Simulation summary

When CaNb2O6 [P21/c] is calculated with r²SCAN, the ΔEf is -3.12 eV atom⁻¹. Experiment gives CaNb2O6 (Pbcn) a formation enthalpy of -3.0807 eV/atom (298 K).

We ran a photodiode's simulation (drift-diffusion, with HSE06's gap and AMSET on r²SCAN's bands) on MgSrBaTeO6 [P4/nmm] (wavelength: 213, thickness: 1200, diameter: 40, bias: 3, gap: HSE06, bands: semilocal) and found that its photodetector bandwidth is 7.98 GHz, its photodiode quantum efficiency (QE) at 213 nm is 100 %, its efficiency-bandwidth product is 7.98 GHz and its photocurrent density at saturation is 1484.7 A/cm².

When Fe3Co4Si [I4/mmm] is calculated with r²SCAN, the mean atomic volume is 11.2 Å³/atom.

We ran HSE06, on the structure from r²SCAN+U, of the electrons alone, at long wavelengths on CuCa5O6 [C2/m] and found that its linear birefringence is 0.041 and its RI is 1.923.

We ran r²SCAN on InLu2 [P6_3/mmc] (remark: the magnetic order is undecided) and found that its maximum local magnetic moment is 0.13 μB, its spontaneous magnetization is 0.06 T, its absolute spin polarisation at the Fermi level is 36 % and its lowest energy among non-FM spin configurations, referenced to FM is 1 meV per magnetic atom.

We ran r²SCAN on the pyrochlore bismuth tin oxide (210) surface (remark: may be polar) and found that its surface energy σ is 1.24 J/m2.

When Si2Te [Cmcm] is calculated with r²SCAN+D4 (remark: without scattering by electrons), the r2SCAN-BTE κl ∥ a at 300 K is 26.61 W m⁻¹ K⁻¹, the κph(300 K) parallel to b from the Peierls–Boltzmann equation at the r²SCAN level is 1.15 W m⁻¹ K⁻¹, the κL along c at 300 K (r2SCAN-BTE) is 19.06 W m⁻¹ K⁻¹, the average lattice thermal conductivity κL at 300 K without isotope scattering (Boltzmann transport equation, r2SCAN) is 16.96 W m⁻¹ K⁻¹ and the largest eigenvalue of κ_lat (r2SCAN, phonon BTE, T = 300 K) is 26.61 W m⁻¹ K⁻¹.

When Cu(IO3)2 (cupric iodate) [P2_1] is calculated with Boltzmann equation in r²SCAN+U, the relative contribution of phonon coherences to the lattice thermal conductivity at 300 K (BTE, r2SCAN+U) is 20.51 % and the average frequency-normalised phonon broadening at 300 K at the r2SCAN+U level is 3.5 %.